compound & system & method & remark & thermochemical onset at 0 K [eV] \\
\hline
the gas-phase dissociative electron attachment e⁻ + SrCp2 → SrCp⁻ + Cp & - & PBE0-D3(BJ)//ωB97X-D3(BJ) & not checked against measurements & 2.99 \\
dissociative (e,2e) reaction of gas-phase CH$_{2}$FCH$_{2}$ leading to atomic H and rearranged CH$_{2}$FCH⁺ & parent molecule: 2-fluoroethyl radical & B2GP-PLYP-D3(BJ)//ωB97X-D3(BJ) & not checked against measurements & 11.50 \\
gas-phase dissociative electron attachment e⁻ + MeOCH2CH2OMe → CH3OCHCH2OCH3⁻ (as loosely held pieces) + H & parent molecule: 1,2-dimethoxyethane & PBE0-D3(BJ)//ωB97X-D3(BJ) & not checked against measurements & 2.69 \\
gas-phase ion-pair formation e⁻ + AlH(OtBu) → AlH⁻ + OtBu⁺ (rearranged) + e⁻ & - & r2SCAN-D4//ωB97X-D3(BJ) & not checked against measurements & 9.17 \\